compound, symmetry, system, theory, remark, result
H_i near the a-HfO₂/a-SiO₂ interface, -, "1.8 Å into the amorphous HfO2 from interface 1, bonded to 1 O at charge +1, bonded to 2 Hf at charge -1, Fermi level at the VBM of amorphous HfO2, against H2 molecules", HISS, one site in one model; its depth differs with its charge; not checked against measurements, E^f (q = +1) -3.80 eV
wurtzite AlN, P63mc, "Ge on Al's site next to a vacancy of Al, charge -1, spin 1/2, about Cs symmetry, nucleus: Al with 4 N at 1.89 to 1.91 Å, 2.79 Å from the atom with the most spin", DD-PBE0 on HSE06 geometries, -, ²⁷Al nuclear quadrupole coupling constant (NQCC) 2.57 MHz; N↑ − N↓ in the atom's Voronoi cell -0.001 electrons
"wurtzite AlN alloyed with Mg and Mo at 6.25% and 2.08% of the cation sites, respectively", -, "stress-free, one quasi-random Al44Mg3MoN48 cell, uniform polarization reversal through the layered hexagonal structure", r2SCAN+rVV10, this method missed its lab check; real films switch at far lower fields, "homogeneous-switching coercive field from the path's steepest slope, forward 25.4 MV/cm; Ec (intrinsic, max. path slope, backward) 26.6 MV/cm"
adsorbate-free monoclinic ZrO₂(-111), -, "band of the antisymmetric deformation of CH3 bonded to Si (mixed with the antisymmetric deformation of CH3 bonded to N; 7 modes per cell) at the reacting site after the step SiMe3(NMe2) → SiMe3* + NMe2*, 1.3 nm² cell", rev-vdW-DF2, such values missed their lab check in r2SCAN+rVV10; the product may have lower forms, harmonic vibrational frequency (intensity-weighted average) 1405 cm^-1
clean Ir(111), -, "band of the wag of CH2 bonded to C and Ir (one mode per cell) at the reacting site after the step Pt(MeCp)Me3 → C9H15Pt* + H* (Pt(MeCp)Me3 dissociates at a C-H bond of the ring's methyl), 1.0 nm² cell", PBEsol, not checked against measurements; the product may have lower forms, IR intensity per cell with the field normal to the surface 1.2 km/mol
atomic Br on the unpassivated (-111) facet of m-HfO₂, -, coverage 0.76 per nm², r2SCAN+rVV10, not checked against measurements, Ead (negative values indicate attraction to the surface) -1.30 eV; adsorption energy relative to ½ Br₂ -0.13 eV
C_O point defect close to the interface of amorphous SiO₂ on amorphous InGaZnO₄, -, 1.7 Å into the amorphous InGaZnO4 from interface 1, HISS, one site in one model; shallow levels aren't counted; includes a wider rearrangement of the stack; its depth differs with its charge, stable charge state at the a-InGaZnO₄ VBM 6 e; defect charge state with the Fermi level at the conduction band edge of amorphous InGaZnO₄ -1 e
H⁺ release from aqueous [Sn(H₃SiO₄)(H₂O)₃]⁺ to form dissolved [Sn(H₃SiO₄)(OH)(H₂O)₂], -, "ligand, in any protonation state: silicate", PBE0-D3(BJ)/SMD//B3LYP-D4 with 12 explicit outer waters, the same calculation in ωB97M-V/SMD missed its lab check; the method's mean absolute error on like measurements is 2.2 log units, "dissociation constant (pKa, 25 °C) 3.0"